One impact of a neutral 5 eV H atom on Cl/Si(100)-(2×1) (two Cl per dimer, one on each atom) (incident along the normal, on a line that passes 1.91 Å from Si 1.2 Å below the top and 0.14 Å from Si 2.5 Å below the top, slab at 0 K, depths below the host's highest atom, negative above it) was studied in r2SCAN molecular dynamics (remark: one trajectory, not a mean), where its distance from the impinging particle to its closest neighbor after 40.2 fs of simulation time equals 3.22 Å. Within r2SCAN+rVV10, Si/C co-substituted wurtzite AlN (8.33% of cation sites Si, 8.33% of anion sites C) (stress-free, Al<sub>44</sub>Si<sub>4</sub>C<sub>4</sub>N<sub>44</sub> SQS supercell, one configuration) is found to have an effective coordination number of Al of 4.0, a mean bond length at Al sites of 1.897 Å, an effective coordination number of Si of 4.0, a mean bond length at Si sites of 1.802 Å, an effective coordination number of N of 4.0 and a mean bond length at N sites of 1.886 Å.